When Pt₅Ag₃ (space group R-3m, rhombohedral) is calculated with BEEF-vdW, the formation energy is -0.01 eV per atom. When Cs₂WO(O₂)F₄ (space group P-1, triclinic) is calculated with HSE06, the calculated band gap is 5.01 eV. We ran r2SCAN+rVV10 on CaHgCdF6 (space group P-6) and found that its shear modulus is 39 GPa and its Young's modulus is 104 GPa. When YSn4Te2 (space group P-3m1) is calculated with r²SCAN, the net magnetic moment is 0.00 μB per atom. When Ti₆PdZn (space group F4₁32, cubic) is calculated with r2SCAN+rVV10, the bulk modulus is 128 GPa. When the (111) surface of Cu2CdGe3S8 (space group C2) is calculated with r²SCAN (remark: may be polar), the surface energy is 0.39 J/m². We ran r2SCAN+rVV10 on KIr2Sb2 (space group I4/mmm) and found that its shear modulus is 29 GPa and its Young's modulus is 74 GPa. When magnesium acetylide (MgC₂) (space group P4₂/mnm, tetragonal) is calculated with r2SCAN+rVV10, the mean electron effective mass is 0.43 electron masses. When HfGeS (space group P4/nmm) is calculated with r2SCAN+rVV10, the shear modulus is 91 GPa and the Young's modulus is 224 GPa. We ran r²SCAN on MgZn3O4 (space group Cmcm) and found that its volume is 12.3 Å³ per atom. When TiAl₈C₇ (space group R-3m, rhombohedral) is calculated with r²SCAN, the formation energy is -0.28 eV per atom. We ran HSE06 on scheelite hafnium germanate and found that its calculated band gap is 6.18 eV. We ran r²SCAN on AgInZrF8 (space group Cc) and found that its bulk modulus is 61 GPa. When ZnBeO₂ (space group I-42d, tetragonal) is calculated with HSE06, the calculated band gap is 4.61 eV. We ran r²SCAN on Ir₂InSi₂ (space group I4/mmm, tetragonal) and found that its net magnetic moment is 0.00 μB per atom. We ran r²SCAN on Rb₃W₂O₈ (space group P-1, triclinic) and found that its formation energy is -2.22 eV per atom.